We ran r2SCAN on Nd3SbTe2 [No. 71] and found that its bulk modulus is 60 GPa.
We ran r2SCAN+rVV10 on Cs2GeTe3 [No. 12] and found that its net magnetic moment is 0.0 μB per atom.
When RbAgZrS3 [P21/m] is calculated with r2SCAN, the bulk modulus is 35 GPa.
We ran HSE06 on Ca5Sn2As6 [No. 55] and found that its calculated band gap is 0.8 eV.